Simulation summary

At the rev-vdW-DF2 level, the reaction Mo(cyclo[CCHCHCHCHCH])(C6H6)* → Mo(C6H6)* + cyclo[CCHCHCHCHCH]* on Mo/Si-terminated tetragonal MoSi2(110) (remark: this method missed its lab check) shows an activation barrier relative to the adsorbed reactant of 0.77 eV.

According to optB88-vdW//rev-vdW-DF2, the decomposition of adsorbed C₂H₅ to adsorbed C₂H₄ and adsorbed H on silicon-terminated HfSi(210) (indexed with b < c < a) (remark: the same calculation in rev-vdW-DF2 missed its lab check) has an activation barrier relative to the adsorbed reactant of 0.44 eV.

According to RPBE//rev-vdW-DF2, the reaction chd* → cyclo[CH₂CHCHCHCHCH]* + H* on Mo(110) precovered with 2.9 (CH₃)₃CN per nm² (1.75 nm² cell, chd: 1,3-cyclohexadiene) (remark: the reactant is unbound in this method, so this means little) has an activation barrier relative to the adsorbed reactant of 0.37 eV.

At the r²SCAN+rVV10//rev-vdW-DF2 level, the reaction Ni(CH2CHCH2)(Cp)* → Ni(CH2CHCH)(Cp)* + H* on Ni/Si-terminated NiSi(111) precovered with 1.7 CH2CHCH2 per nm² (1.16 nm² cell) (remark: the same calculation in rev-vdW-DF2 missed its lab check on clean surfaces' barriers) shows an activation barrier relative to the adsorbed reactant of 1.13 eV and an ETS relative to the gas-phase reactant of -0.90 eV.

According to optB88-vdW//rev-vdW-DF2, the reaction Al(CH3CH(CH2)CH3)(hfac)* → Al(CH3CH(CH2)CH3)* + hfac* on Al/Cu-terminated η2-CuAl(001) (axes b < c < a) (hfac: hexafluoroacetylacetonate) (remark: the same calculation in rev-vdW-DF2 missed its lab check; a lower path, on which other bonds change too, may exist; further bonds break past the saddle) has an activation barrier relative to the adsorbed reactant of 1.83 eV.

At the RPBE//rev-vdW-DF2 level, the reaction HCOOH* → HCO* + OH* on Rh(111) precovered with 9.9 F per nm² (1.01 nm² cell) (remark: the layer rearranges into a higher form than its reference, and a lower one may exist) shows an activation barrier relative to the adsorbed reactant of 2.38 eV, a reverse activation energy relative to the separately adsorbed products of 0.78 eV and an ETS relative to the gas-phase reactant of 1.81 eV.

At the r²SCAN+rVV10//rev-vdW-DF2 level, the reaction Ir(C2H4)2(acac)* → Ir(C2H4)(acac)* + C2H4* on Ir(211) precovered with 7.7 CO per nm² (1.82 nm² cell, acac: acetylacetonate) (remark: the same calculation in rev-vdW-DF2 missed its lab check on clean surfaces' barriers; DFT didn't follow the whole path) shows an activation barrier relative to the adsorbed reactant of 1.19 eV and an ETS relative to the gas-phase reactant of -0.33 eV.

According to r²SCAN+rVV10//rev-vdW-DF2, WOF₄(ads) → WF₄(ads) + O(ads) on Si-terminated tetragonal WSi₂(112), N(CH₃)₂-precovered at 3.2 nm⁻² (1.24 nm² cell) (remark: the same calculation in rev-vdW-DF2 missed its lab check on clean surfaces' barriers; the barrier may be too high, as the path starts above the reactants' lowest state; the surface itself rearranges; a lower path, on which other bonds change too, may exist; only an estimate, as no saddle converged; further bonds break past the saddle) has an activation barrier relative to the adsorbed reactant of 0.85 eV.

According to rev-vdW-DF2, the elementary step Al(CH₃)₂* + * → Al(CH₃)* + CH₃* on Al-terminated NiAl(100) (remark: this method missed its lab check) has an activation barrier relative to the adsorbed reactant of 0.06 eV.

At the RPBE//rev-vdW-DF2 level, the reaction Pt(CH2CHCH2)2* → Pt(CH2CHCH2)* + CH2CHCH2* on Pt(111) shows an activation barrier relative to the adsorbed reactant of 0.51 eV and an ETS relative to the gas-phase reactant of -0.70 eV.

According to rev-vdW-DF2, the reaction Al(acac)(CH3)* → Al(acac)* + CH3* on Al-terminated Ni2Al3(10-11) (acac: acetylacetonate) (remark: this method missed its lab check; only an estimate, as no saddle converged) has an activation barrier relative to the adsorbed reactant of 0.95 eV.

According to RPBE//rev-vdW-DF2, SiHCl₃(ads) → SiCl₃(ads) + H(ads) on Si-terminated CoSi₂(111) at an EtCp precoverage of 3.4 nm⁻² (1.49 nm² cell) (remark: the layer has a lower arrangement that the search missed; the barrier may be too high, as the path starts above the reactants' lowest state; the layer rearranges into a higher form than its reference, and a lower one may exist; the barrier may be too low, as DFT didn't follow the whole path; the reactant is unbound in this method, so this means little) has an activation barrier relative to the adsorbed reactant of 3.01 eV.

According to optB88-vdW//rev-vdW-DF2, the reaction Ni(CH2CHCH2)(Cp)* → Ni(CH2CHCH2)* + (Cp)* on Ni-terminated δ-Ni2Si(100) (axes b < a < c) precovered with 2.9 N(CH3)2 per nm² (1.05 nm² cell) (remark: the same calculation in rev-vdW-DF2 missed its lab check on clean surfaces' barriers; the layer rearranges into a higher form than its reference, and a lower one may exist; an adsorbate's ring lies on the surface, and has nearly left its metal; the barrier may be too high, as the path starts above the reactants' lowest state) has an activation barrier relative to the adsorbed reactant of 0.99 eV.

According to optB88-vdW//rev-vdW-DF2, the surface reaction SiH₂Cl₂* → SiHCl₂* + H* over IrSi(011), Si-terminated, axes b < a < c, with a preadsorbed Si density of 7.6 per nm² (1.57 nm² cell) (remark: the same calculation in rev-vdW-DF2 missed its lab check on clean surfaces' barriers) has an activation barrier relative to the adsorbed reactant of 0.22 eV, an ETS relative to the gas-phase reactant of -0.28 eV and a change in transition-state energy from the clean surface, with both energies relative to the gas of 0.11 eV.

According to optB88-vdW//rev-vdW-DF2, the reaction Ru(Cp)* → Ru* + (Cp)* on Al-terminated RuAl(100) precovered with 7.4 Al per nm² (1.07 nm² cell) (remark: the same calculation in rev-vdW-DF2 missed its lab check on clean surfaces' barriers; DFT didn't follow the whole path) has an activation barrier relative to the adsorbed reactant of 1.92 eV and a reverse activation energy relative to the separately adsorbed products of 0.47 eV.

According to rev-vdW-DF2, the step Ru(acac)2(CO)₂* → Ru(acac)(CO)₂* + acac* on an Ru(101̄5) slab carrying 5.9 preadsorbed NH per nm² (1.69 nm² cell, acac: acetylacetonate) (remark: this method missed its lab check on clean surfaces' barriers; the layer rearranges into a higher form than its reference, and a lower one may exist; the search may have missed a lower arrangement of the layer; DFT didn't follow the whole path) has an activation barrier relative to the adsorbed reactant of 1.69 eV and an ETS relative to the gas-phase reactant of -0.54 eV.

At the rev-vdW-DF2 level, AlH(CH₃)₂(ad) → Al(CH₃)₂(ad) + H(ad) on Al/Sc-terminated Al₃Sc(111) precovered with N(CH₃)₂ at 4.3 × 10¹⁴ cm⁻² (1.16 nm² cell) (remark: this method missed its lab check on clean surfaces' barriers) shows an activation barrier relative to the adsorbed reactant of 0.20 eV and a reverse activation energy relative to the separately adsorbed products of 0.35 eV.

At the r²SCAN+rVV10//rev-vdW-DF2 level, the reaction Zr(CH3CH(CH2)CH3)Cp2Cl* → ZrCp2Cl* + CH3CH(CH2)CH3* on Al-terminated D023-ZrAl3(110) (remark: the same calculation in rev-vdW-DF2 missed its lab check; the saddle is mainly another motion than the bond's breaking) shows an activation barrier relative to the adsorbed reactant of 0.55 eV.

According to optB88-vdW//rev-vdW-DF2, CH₃CH₂CH₃(ads) → CH₃CH₂CH₂(ads) + H(ads) on Ti₅Si₃(0001) with mixed Si/Ti termination (remark: the same calculation in rev-vdW-DF2 missed its lab check; the program warned about an electronic state) has an activation barrier relative to the adsorbed reactant of 0.41 eV and an ETS relative to the gas-phase reactant of -0.10 eV.

According to rev-vdW-DF2, the reaction Al(C2H5)2(EtCp)* → Al(C2H5)2* + (EtCp)* on Al/Ir-terminated IrAl(110) (remark: this method missed its lab check; an adsorbate's ring lies on the surface, and has nearly left its metal) has an activation barrier relative to the adsorbed reactant of 0.70 eV.

At the rev-vdW-DF2 level, the reaction CuCl* → Cu* + Cl* on Al/Cu-terminated θ-CuAl2(101) (remark: this method missed its lab check; it probably has a faster way to split) shows an activation barrier relative to the adsorbed reactant of 0.07 eV and an ETS relative to the gas-phase reactant of -3.41 eV.

According to optB88-vdW//rev-vdW-DF2, the reaction Ti(CH3)(NH3)Cp2* → Ti(NH3)Cp2* + CH3* on N/Ti-terminated TiN(100) (remark: the same calculation in rev-vdW-DF2 missed its lab check; only an estimate, as no saddle converged) has an activation barrier relative to the adsorbed reactant of 0.57 eV.

At the RPBE//rev-vdW-DF2 level, the dissociation of SiH₂Cl₂* into SiHCl₂* and H* on the Si-terminated TaSi₂(101̄2) surface precovered with 11.8 Si atoms/nm² (1.53 nm² cell) (remark: the reactant is unbound in this method, so this means little) shows an activation barrier relative to the adsorbed reactant of 0.84 eV.

According to optB88-vdW//rev-vdW-DF2, the reaction Ti(CH2)(CH3)Cp2* → Ti(CH3)Cp2* + CH2* on Si-terminated TiSi(210) (axes b < c < a) (remark: the same calculation in rev-vdW-DF2 missed its lab check) has an activation barrier relative to the adsorbed reactant of 0.82 eV.

According to optB88-vdW//rev-vdW-DF2, the reaction SiH3CH3* → CH3* + SiH3* on Si-terminated PtSi(011) (axes b < a < c) precovered with 17.7 Pt per nm² (1.58 nm² cell) (remark: the same calculation in rev-vdW-DF2 missed its lab check on clean surfaces' barriers; an adsorbed state may be short-lived; it may split as it lands; only an estimate, as no saddle converged) has an activation barrier relative to the adsorbed reactant of 0.74 eV.

According to RPBE//rev-vdW-DF2, hydrogen transfer to the surface (Si₃H₈* → SiH₃SiH₂SiH₂* + H*) on Si-terminated C54-TiSi₂(111) with an initial I adatom density of 5.9 nm⁻² (1.36 nm² cell) (remark: it may split as it lands; the layer has a lower arrangement that the search missed; the layer rearranges into a higher form than its reference, and a lower one may exist; the reactant is unbound in this method, so this means little) has an activation barrier relative to the adsorbed reactant of 1.10 eV.

According to rev-vdW-DF2, Mo(NH₂)(PF₃)₅_ads → Mo(PF₃)₅_ads + NH₂_ads on Mo₂N(001) (β phase, Mo/N surface termination) (remark: this method missed its lab check; further bonds break past the saddle) has an activation barrier relative to the adsorbed reactant of 0.51 eV.